Computed values

- Pt6PdNb (Fmmm): r2SCAN states at the Fermi level per eV per atom of its element (Nb 4d) 0.43, states at the Fermi level per eV per atom of its element (Pd 4d) 0.56, states at the Fermi level per eV per atom of its element (Pt 5d) 0.60
- PtCoFe (I4mm): r2SCAN bulk modulus 212 GPa
- IrHoGe (Pnma): r2SCAN formation energy -1.04 eV per atom
- CrFeCoAl (F-43m): r2SCAN interband ε2 (0.5 eV) 12, interband ε2 (0.75 eV) 48, interband ε2 (1 eV) 38, interband ε2 (1.25 eV) 34, interband ε2 (1.5 eV) 31, interband ε2 (2 eV) 36
- KNaBa2B2O6 (C2/m): r2SCAN field gradient Vzz (K) -2.96 ×10²¹ V/m², field gradient's asymmetry (K) 0.20, quadrupole coupling size (K) 4.31 MHz, highest NQR line (K) 2.17 MHz, field gradient Vzz (Na) 1.87 ×10²¹ V/m², field gradient's asymmetry (Na) 0.15
- AlMg7 (P-6m2): r2SCAN electrons per atom (filled shells, Al 3p) 3.5, band centre from the Fermi level (filled shells, Al 3p) -2.68 eV
- K3EuSi3O10H2 (Pnma): r2SCAN nearest neighbours (H–O) 1.00 Å, nearest neighbours (Si–O) 1.60 Å, nearest neighbours (Eu–O) 2.25 Å, nearest neighbours (K–O) 2.65 Å
- Ra3Fe2CmO9 (P-3m1): HSE06 calculated least direct gap 1.01 eV, calculated band gap with spin-orbit coupling 1.03 eV
- Mn4ScSi2 (Cmmm): r2SCAN volume 14.6 Å³ per atom
- PdFe15 (Pm-3m): r2SCAN elastic constant (C11) 232 GPa, elastic constant (C12) 154 GPa, elastic constant (C44) 95.2 GPa
- Sr2B5O9(OH)·H2O (P1): r²SCAN shifted to the HSE06 gap refractive index at long wavelengths 1.60, electronic permittivity 2.57, refractive index at 589 nm 1.61, birefringence at long wavelengths 0.033, birefringence at 589 nm 0.034, Abbe number 85
- AgNiS2 (R-3m): r2SCAN nearest neighbours (Ni–S) 2.30 Å, nearest neighbours (Ag–S) 2.37 Å
- Y3Ir3Ga (Cmcm): r2SCAN permittivity at 633 nm (ε1) -3.1, permittivity at 633 nm (ε2) 17
- GaPt3La4 (Pmm2): r2SCAN unscreened plasma energy of free electrons 3.36 eV, least unscreened plasma energy over polarisations 2.28 eV, lowest plasmon 12.01 eV, plasmonic quality −ε1/ε2 at 633 nm 0.06, sunlight absorbed by an opaque piece 44 %, daylight through a 10 nm film 35 %
- ScNaAs2O7 (C2): GW (G0W0 from r²SCAN) calculated least direct gap 7.03 eV, quasiparticle weight at valence top 0.77, quasiparticle weight at conduction bottom 0.83, calculated band gap with spin-orbit coupling 6.99 eV, calculated least direct gap with spin-orbit coupling 7.03 eV
- Au6Pd2Hf (C2/m): r2SCAN shear modulus 40.0 GPa, Young's modulus 111 GPa, Poisson ratio 0.38, density 16.9 g/cm³, hydrostatic bulk modulus 159 GPa, universal anisotropy index 0.53
- RbNa2AgF8 (P-1): r2SCAN electron density of states mass 12 m_e, effective density of conduction states at 300 K 1.1e+21 per cm³, distance to the next conduction band of its spin 0.24 eV, hole density of states mass 20 m_e, effective density of valence states at 300 K 2.3e+21 per cm³, distance to the next valence band of its spin 0.82 eV
- W2VTa3 (P4/mmm): r2SCAN nearest neighbours (Ta–W) 2.77 Å, nearest neighbours (Ta–V) 2.79 Å
- RuPuAsH2 (Cmcm): r2SCAN permittivity at 633 nm (ε1) 3.3, permittivity at 633 nm (ε2) 16
- NpCaNa2Br8 (P2/m): r²SCAN+rVV10 shifted to the HSE06 gap calculated onset above band gap 0.03 eV, onset of direct absorption at 10 per μm 5.07 eV, direct absorption at 589 nm 0.00 per μm, efficiency of an ideal solar cell 0.5 μm thick by direct absorption 13.1 %
- TaPt3 (Pmmn): r2SCAN colour CIELAB (L*) 77, colour CIELAB (a*) 0.00, colour CIELAB (b*) -2, colour CIELAB (C*) 2
- CsAcO2 (P63/mmc): r²SCAN shifted to the HSE06 gap onset of direct absorption at 1 per μm 4.63 eV, calculated onset above band gap 0.45 eV, onset of direct absorption at 10 per μm 5.11 eV, direct absorption at 589 nm 0.00 per μm, efficiency of an ideal solar cell 0.5 μm thick by direct absorption 0.0 %
- Sn3AlAg12 (P4/mmm): r2SCAN mean Bader basin volume (Ag) 18.2 Å³, mean Bader basin volume (Al) 12.3 Å³, mean Bader basin volume (Sn) 20.6 Å³
- ZnNiCoV (P4mm): r2SCAN interband ε2 (0.5 eV) 33, interband ε2 (0.75 eV) 34, interband ε2 (1 eV) 25, interband ε2 (1.25 eV) 23, interband ε2 (1.5 eV) 24, interband ε2 (2 eV) 24
- TaW2Mo5 (I4/mmm): r2SCAN states at the Fermi level per eV per atom of its element (Ta 5d) 0.23, states at the Fermi level per eV per atom of its element (W 5d) 0.29, states at the Fermi level per eV per atom of its element (Mo 4d) 0.48
- AlCoNb (Amm2): r2SCAN largest spin moment within a sphere 1.32 μB
- TlLaIn2Cl6 (R3): r²SCAN+rVV10 field gradient Vzz (Tl) 2.99 ×10²¹ V/m², field gradient's asymmetry (Tl) 0.00, field gradient Vzz (La) 5.81 ×10²¹ V/m², field gradient's asymmetry (La) 0.00, quadrupole coupling size (La) 29.0 MHz, highest NQR line (La) 6.20 MHz
- Ag2BaSbTe4 (I222): r²SCAN+rVV10 electrons per atom (filled shells, Sb 5p) 2.8, electrons per atom (filled shells, Te 5s) 1.9, band centre from the Fermi level (filled shells, Te 5s) -11.24 eV, electrons per atom (filled shells, Te 5p) 4.7, band centre from the Fermi level (filled shells, Te 5p) -2.70 eV
- FeRh7 (Fm-3m): r2SCAN largest spin moment within a sphere 3.47 μB
- Co2Ti3Si4 (C2/m): r2SCAN volume 13.5 Å³ per atom
- Cd2Mg6Ba (P4/mmm): r2SCAN plasma frequency 5.30 eV, rms Fermi velocity 8.02 ×10⁵ m/s, resistivity times mean free path 14.6 ×10⁻¹⁶ Ω m², lowest plasma frequency 4.23 eV, highest plasma frequency 5.77 eV, resistivity times mean free path along best axis 12.2 ×10⁻¹⁶ Ω m²
- TaCs3Se4 (Pnma): HSE06 calculated least direct gap 3.31 eV, calculated band gap with spin-orbit coupling 3.26 eV, calculated least direct gap with spin-orbit coupling 3.26 eV